| compound | symmetry | functional | calculated Eg (direct) [eV] | calculated band gap with SOC [eV] |
|---|---|---|---|---|
| tetragonal Cu2 Ir1 Re2 S8 W1 | #121 | r2SCAN | 0.43 | 0.19 |